Calculated properties

DFT (PBEsol) run on Cs4MnAs2Cl12 (R-3m) (remark: doubtful) finished: mean electron mass = 0.53 electron masses
DFT (r2SCAN) run on Sn2Ge3SiN8 (Cm) finished: mean electron mass = 0.19 electron masses
DFT (r2SCAN) run on KBe2BO3F2 (R32), at 10 GPa (remark: doubtful) finished: mean electron mass = 0.58 electron masses
AM05 run on ordered Hf0.25Zr0.75O2 (P-4m2), -1.5% biaxial strain in the (001) plane finished: mean electron mass = 0.87 electron masses
vdW-DF run on Pb4Sn3Se7 (R-3m) (remark: doubtful) finished: mean electron mass = 0.14 electron masses
DFT (r2SCAN) run on HgZn5S6 (Pm) finished: mean electron mass = 0.18 electron masses
LDA+SOC run on Li2ZrTeO6 (R3), +1.6% biaxial strain in the (0001) plane, other dimensions held finished: mean electron mass = 0.78 electron masses
r2SCAN+D3(BJ) run on WMo3S4Se4 (P3m1), +2% biaxial strain in the (0001) plane, other dimensions held (remark: doubtful: the gap is so narrow that the bands may be inverted) finished: mean electron mass = 0.56 electron masses
DFT (LDA) run on MgSnO3 (P4mm) finished: mean electron mass = 0.21 electron masses
DFT (PBE) run on KLaPdO3 (C2/m), -0.8% biaxial strain in the (010) plane (remark: doubtful) finished: mean electron mass = 0.45 electron masses
DFT (PBE) run on Al4MgZnO8 (F-43m), -2% biaxial strain in the (111) plane finished: mean electron mass = 0.37 electron masses
rev-vdW-DF2 run on orthorhombic La2Ti2O7 (Cmc21) finished: mean electron mass = 1.60 electron masses